DFT results

Q: What does GGA-PBEsol give for a neutral As monovacancy (next to 4 In) in indium gallium arsenide In5Ga3As8 in No. 156 (32-atom cell, from the pure elements)?
A: The energy of formation is 2.04 eV.

Task: estimate the GGA-PBEsol result for the titanium tungsten molybdenum carbide Ti2WMoC4 in No. 12.
Answer: electronic density of states near the Fermi level (within about 0.2 eV) 0.326 states/eV per atom

Q: What does SOGGA give for Cd substituting for Al (site 5 of 5) in Ag3Al5 in P4mm (1 in 20)?
A: The ΔE_sub is 0.21 eV.

Q: What does r²SCAN give for a neutral Fe monovacancy in Nb-Fe-Rh compound Nb6FeRh in No. 200 (32-atom cell, from the pure elements)?
A: The energy of formation is 2.77 eV.

Task: estimate the HSE06+D3(BJ) result for a Br atom occupying a Te lattice site (3-fold site) in indium telluride In3Te4 in No. 166 (1 in 16) (remark: doubtful).
Answer: electronic density of states near the Fermi level (within about 0.4 eV) 0.200 states/eV per atom

Q: What does HSE give for Sr2SiGeF2 in No. 8?
A: The atomic volume is 20.6 A^3/atom.

Q: What does HSE give for the nickel indium oxide Ni2InO4 in No. 141?
A: The spin polarization ratio near the Fermi energy is 100 % and the largest local spin magnetic moment μ_spin is 1.453 μ_B.

Task: estimate the r²SCAN result for GaIn4AsSb4 in No. 119.
Answer: cell parameter a 4.518 angstrom, lattice parameter c 31.91 angstrom, D_calc 5.564 g/cc, nearest-neighbor distance averaged over all atoms 2.741 angstrom and closest atom–atom distance 2.691 angstrom

Task: estimate the GGA-PBEsol result for Sr2Au4AgSn3 in P-4m2.
Answer: electronic density of states near the Fermi level (within about 0.4 eV) 0.392 states/eV per atom

Q: What does DFT-LDA give for an Au atom occupying a Ru lattice site in manganese ruthenium arsenide MnRu2As in No. 225 (1 in 16)?
A: The electronic density of states near the Fermi level (within about 0.4 eV) is 0.758 states/eV per atom, the spin polarization ratio near the Fermi energy is 38.70 %, the total magnetic moment per cell is 29.55 μ_B and the largest local spin magnetic moment μ_spin is 3.237 μ_B.

Q: What does HSE give for neutral antisite Ga on the Sb sublattice in GaB4P4Sb in No. 82 (40-atom cell)?
A: The computed largest energy gap near the Fermi level is 1.277 eV and the computed HOMO-LUMO gap is 0.000 eV.

Q: What does HSE give for the (111) surface of K2GeF6 in Fm-3m (14.2 Å film)?
A: The surface energy per unit area is 0.10 J m-2.

Task: estimate the r²SCAN result for a (10-10)-oriented surface of Mg-Au-Cu-Al compound MgAu4CuAl2 in No. 166 (3.9 Å film).
Answer: electronic density of states near the Fermi level (within about 0.2 eV) 0.327 states/eV per atom

Task: estimate the r²SCAN result for a (110)-oriented surface of Sc-Ni-Cu compound ScNiCu in No. 107 (11.3 Å film).
Answer: surface energy per unit area 1.34 J m-2

Task: estimate the PET-OMAD-S (machine-learned potential) result for the scandium hafnium bismuth arsenide Sc4Hf4BiAs3 in No. 107.
Answer: polycrystalline shear wave velocity 2.074 km/s and Debye temperature from elastic constants 253.0 K

Q: What does PBEsol+U give for a Ce atom occupying a Zr lattice site in AlB2-type zirconium boride (1 in 8)?
A: The electronic density of states near the Fermi level (within about 0.4 eV) is 0.289 states/eV per atom.

Task: estimate the DFT-LDA result for a (11-20)-oriented surface of potassium barium antimonide KBaSb in No. 194 (11.9 Å film).
Answer: IP 2.84 eV

Task: estimate the DFT-LDA result for the Mg-Ir-Au compound Mg3IrAu2 in No. 123 (remark: doubtful: it includes the strain energy of another functional's geometry).
Answer: formation enthalpy -0.52 eV/atom

Q: What does HSE give for neutral antisite Ge on the As sublattice in Cs2GeAs2 in No. 72 (30-atom cell)?
A: The computed largest energy gap near the Fermi level is 0.940 eV, the computed HOMO-LUMO gap is 0.940 eV, the total magnetic moment per cell is 1 μ_B and the largest local spin magnetic moment μ_spin is 0.295 μ_B.

Task: estimate the HSEsol result for a (100)-oriented film of rhodium germanide Rh2Ge (about 11 Å thick, with Co for the outermost Rh).
Answer: computed band-gap energy 0.00 eV

Q: What does MACE-MPA-0 (machine-learned potential) give for Ag2Al2SO3 in C2?
A: The bulk modulus K is 74 GPa.

Task: estimate the vdW-DF3-opt2 result for a neutral Si vacancy (next to 1 Ge and 3 Si) in Si2GeSn in Ama2 (32-atom cell, from the pure elements) (remark: doubtful: it includes the strain energy of another functional's geometry).
Answer: energy of formation -0.48 eV

Q: What does rMS-RPBEl give for a neutral Se monovacancy in diindium selenide in No. 194 (24-atom cell, In-rich) (remark: doubtful: it includes the strain energy of another functional's geometry)?
A: The energy of formation is 0.95 eV.

Q: What does r2SCAN+D3(BJ)-ATM give for Au substituting for V in L10 VIr in P4/mmm (1 in 16)?
A: The electronic density of states near the Fermi level (within about 0.4 eV) is 0.996 states/eV per atom.

Task: estimate the DD-RSH-CAM result for a neutral O monovacancy (site 1 of 2) in lanthanum lutetium oxide La3LuO6 in No. 148 (40-atom cell).
Answer: computed largest energy gap near the Fermi level 4.220 eV and computed HOMO-LUMO gap 2.435 eV

Task: estimate the SevenNet-0 (machine-learned potential) result for neutral antisite Rh on the Cu sublattice (site 1 of 2) in Ta-Rh-Cu compound TaRhCu2 in No. 119 (36-atom cell, from the pure elements) (remark: doubtful: it relaxed to a cell whose proportions differ from the given one's by over 8%).
Answer: energy of formation -0.71 eV

Q: What does DFT-LDA give for a (001)-oriented surface of indium tin oxide In2SnO5 in No. 63 (15.7 Å film)?
A: The electron affinity is 5.48 eV.

Task: estimate the OFR2 result for the (110) surface of Nb2Ni2GeSi in Pmc21 (9.8 Å film).
Answer: computed band-gap energy 0.00 eV

Q: What does rev-vdW-DF2 give for Y2STeSe in No. 8 (remark: doubtful)?
A: The electron effective mass m* is 0.60 m₀.

Q: What does r²SCAN give for the (110) surface of Y2ScAg in P4/mmm (4.9 Å film)?
A: The nearest-neighbor distance averaged over all atoms is 2.973 angstrom, the film thickness (nucleus to nucleus) is 2.498 angstrom and the closest atom–atom distance is 2.948 angstrom.

Q: What does optB88-vdW give for the strontium phosphide Sr2P in No. 227?
A: The computed band-gap energy is 0.00 eV.

Task: estimate the PET-OMAD-S (machine-learned potential) result for Ir2Rh3 in P21/m.
Answer: minimum optical phonon frequency ω_min at the Γ point (imaginary modes negative) 128.9 cm⁻¹